Calculated properties

* Si<sub>0.5</sub>Ge<sub>0.5</sub>(100)-(2×1), with one Cl on each dimer atom, etch step Cl(g) → Cl (on its neighbour Si), with none of the surface's bonds parted (the first reaction of Cl• near the Ge-Si back bond of (*Si)2(*SiCl)GeCl), near the site: one Si atom starts bonded to Si at 2.35, Ge at 2.38, Ge at 2.40, Ge at 2.40 Å, 1.22 nm² cell: r2SCAN+rVV10 (remark: its electronic state is in doubt; one random arrangement of the alloy; without the halogen atom's spin-orbit coupling) change in zero-point energy from the separated reactants to the product 0.02 eV
* the product complex of the gas-phase ligand exchange MoH(O)2Cl + AlH3 → MoH2(O)2 + AlH2Cl, singlet: ωB97X-D3(BJ) d(Al–Cl) for the bond formed by the reaction 2.41 Å, Mayer bond order (MBO) of the Al–Cl bond created during the reaction 0.46
* reaction Co(tmeda)Cl<sub>2</sub>* + SiI<sub>3</sub>* → Co(tmeda)Cl* + SiClI<sub>3</sub>* on Co/Si-terminated CoSi<sub>2</sub>(110), tmeda: tetramethylethylenediamine: RPBE//rev-vdW-DF2 (remark: close to its periodic image, so may depend on the cell's size; only an estimate, as no saddle converged) activation energy relative to the separately adsorbed reactants 0.82 eV
* amorphous In-Zn oxide (In:Zn = 1:1), O atom (bonded to 1 In and 3 Zn; 3.60 Å from the defect) at interstitial H (charge +1; as a hydroxyl; nearest metals In at 2.6 Å, In at 2.7 Å, In at 2.8 Å, Zn at 3.0 Å and In at 3.1 Å): LAK on r2SCAN geometries (remark: such values missed their lab check; a learned potential made the glass) ¹⁷O quadrupole coupling C_Q (eQV_zz/h) 2.79 MHz
* beta-gallium(III) oxide [C2/m], calcium replacing gallium (Ca<sub>Ga</sub>), Ga site type: 6 × O at mean 2.00 Å, spin polarization 1 μB at q = 0 and 0 μB at q = -1: HISS (remark: the host also self-traps holes; from an extrapolated curve; such barriers missed their lab check, and real ones can be far lower) E<sub>b</sub>,p (classical, CC diagram, q = -1 before capture) 0.00 eV
* the reaction H2O* → OH* + H* on Rh(111) precovered with 1.9 (Cp) per nm², 1.57 nm² cell: harmonic transition-state theory on r2SCAN+rVV10//rev-vdW-DF2 (remark: the same calculation in rev-vdW-DF2 missed its lab check on clean surfaces' barriers; the slab's lower magnetic state isn't used) log10 k<sub>fwd</sub> (s⁻¹) at 200 °C 5.6, log10 k<sub>fwd</sub> (s⁻¹) at 300 °C 6.6, log10 k<sub>fwd</sub> (s⁻¹) at 400 °C 7.3, base-10 logarithm of the per-site reverse rate constant in s⁻¹ at 300 °C and unit coverages 5.4, log10 of the reactive sticking coefficient at 300 °C, neglecting site blocking by the layer -3.6
* alpha-quartz SiO2 [P3221], Ga on Si's site next to interstitial Cu, charge -1, spin 1/2, about C1 symmetry, nucleus: O with 2 Si at 1.62 Å, 3.0 Å from the atom with the most spin: r2SCAN on HSE06 geometries (remark: this charge is never the stable one; in a test radical the isotropic part was over 25% off the all-electron value) ¹⁷O hyperfine coupling (A<sub>xx</sub> + A<sub>yy</sub> + A<sub>zz</sub>)/3 -19.0 MHz, anisotropic ¹⁷O hyperfine coupling constant b (A∥ = a + 2b) -2.02 MHz
* indium zinc oxide (amorphous, 5 In per 1 Zn), In atom (bonded to 5 O; 2.64 Å from the defect) at interstitial H (charge -1; as a hydroxyl; nearest metals In at 2.6 Å, In at 2.7 Å, In at 2.7 Å, In at 3.0 Å and In at 3.1 Å): DFT (r2SCAN) (remark: not checked against measurements; a learned potential made the glass; it may ionize in a larger cell; metals trap two of the electrons, and in HSE06 such forms are almost never as stable as charge +1; includes a lasting rearrangement of the glass; without the cell's charged background, about 0.2 eV higher per unit of positive charge; with the core hole its sign may differ) initial-state chemical shift of the In 1s binding energy from its mean in the defect-free film 0.14 eV, initial-state indium 1s core-electron binding energy minus that of the same atom without the defect 0.56 eV
* ion-pair production in the gas phase (e + Cr(CO)<sub>4</sub>(OH<sub>2</sub>) → H<sub>2</sub>O⁺ + Cr(CO)<sub>4</sub>⁻ + e): r2SCAN-D4//ωB97X-D3(BJ) (remark: not checked against measurements) thermochemical onset at 0 K 11.44 eV
* Pca2₁ HfO<sub>2</sub> with 6.25% La on cation sites, compensated by vacancies on 1.56% of O sites, in-plane lattice fixed to the polar phase's (001) plane at +1% biaxial strain, most stable orientation of this phase, one Hf<sub>30</sub>La<sub>2</sub>O<sub>63</sub> special quasirandom structure: DFT (r2SCAN) (remark: not checked against measurements) shortest axis of the pseudocubic unit cell 5.040 Å, b<sub>pc</sub> (a<sub>pc</sub> ≤ b<sub>pc</sub> ≤ c<sub>pc</sub>) 5.107 Å, longest pseudocubic axis 5.334 Å
* pristine Mo(110) after an uptake of 4.8 H atoms nm⁻², recoil ejection of MoH from the surface, 7.958 eV outward recoil normal to the surface applied to all of MoH including shared ligands, one trajectory, 10 Mo-Mo, 1 Mo-H, 2 H-Mo bonds to the surface, Mo 1.10 Å below the highest atom, A = 0.84 nm², T = 0 K, fragment tracked as kicked atoms plus retained ligands, lost pieces excluded: r2SCAN molecular dynamics Δz<sub>frag</sub> at t = 150.39 fs 3.52 Å, Δz<sub>frag</sub> at t = 198.79 fs 4.00 Å
* wurtzite GaN [P63mc], Mn on Ga's site next to Sn on Ga's site, net spin 3 μB at charge +2 and 4 μB at charge +1: hybrid DFT (HSE06) (remark: the pair isn't bound at some charges; from an extrapolated curve; such barriers missed their lab check, and real ones can be far lower) classical barrier for electron capture at charge state +2 (configuration-coordinate diagram) 1.45 eV
* (2×1)-reconstructed Si(100) surface with each dimer atom capped by a single H, etch step (*Si)2(*SiH)Si• + CHF3(g) → (*Si)2(*SiH)SiF + CHF2(g) (the dangling bond taking F from CHF3), A<sub>cell</sub> = 1.18 nm²: r2SCAN+rVV10 (remark: not checked against measurements) pre-reaction adsorption energy (negative = favorable) -0.21 eV, E<sub>rxn</sub> (non-interacting products minus non-interacting reactants) -0.38 eV, relative energy of the adsorbed product state (separated reactants = 0) -0.58 eV, E<sub>des</sub> of the gaseous product 0.20 eV
* Cl(ads) on the Al-terminated (110) face of Al<sub>3</sub>Ti, Cl areal density 1.4 nm⁻², minimum-energy site: r2SCAN+rVV10 on rescaled rev-vdW-DF2 geometries (remark: the same calculation in rev-vdW-DF2 missed its lab check on pure metals) E<sub>ads</sub>(Cl) with μ_Cl = E(HCl, g) − ½ E(H<sub>2</sub>, g), negative if exothermic -1.39 eV
* t-phase Hf<sub>0.5</sub>Zr<sub>0.5</sub>O<sub>2</sub> (space group P42/nmc), in-plane lattice fixed to the polar phase's (011) plane at -1% biaxial strain, most stable orientation of this phase, one Hf<sub>16</sub>Zr<sub>16</sub>O<sub>64</sub> special quasirandom structure: DFT (PBEsol) (remark: the same calculation in r2SCAN+rVV10 missed its lab check) total energy difference with respect to the Pca2_1 ferroelectric film 47.2 meV per formula unit
* gaseous IrH(CO)4, name: tetracarbonylhydridoiridium: binary-encounter-Bethe (BEB) theory on G0W0 levels//ωB97X-D3(BJ) (remark: not checked against measurements) Maxwellian electron-impact ionization rate coefficient at T<sub>e</sub> = 2 eV 4.7e-16 m³/s, Maxwellian electron-impact ionization rate coefficient at T<sub>e</sub> = 3 eV 3.4e-15 m³/s, Maxwellian electron-impact ionization rate coefficient at T<sub>e</sub> = 5 eV 2.1e-14 m³/s, Maxwellian electron-impact ionization rate coefficient at T<sub>e</sub> = 10 eV 1.1e-13 m³/s